Computed values

We ran transition-state theory on r2SCAN+rVV10 (no better than guessing on published processes) on the initial uptake of TaCl5 after the inhibitor (dimethylamino)trimethylsilane (100 Pa; a full layer wherever it stays) on bare Cu(111) against SiOCH (modelled by methylated amorphous SiO2 with 2.8 Si-CH3 and 1.4 OH per nm²) (precursor pressure of 10 Pa) (remark: this method missed its lab check on sticking probabilities; first steps on ideal surfaces, not a film's selectivity; one patch of a glass that a learned potential made; the limits are for a further step that takes 1 s or no time; the slab may have a lower form; this approach missed its lab check on selectivity) and found that its lower bound on log10(r_uptake on Cu(111) / r_uptake on SiOCH) at 400 °C is 11.7, its lower bound on log10(r_uptake on Cu(111) / r_uptake on SiOCH) at 550 °C is 7.4, its upper limit of log10 of the uptake rate on Cu(111) over that on SiOCH at 400 °C is 13.9 and its upper limit of log10 of the uptake rate on Cu(111) over that on SiOCH at 550 °C is 12.1.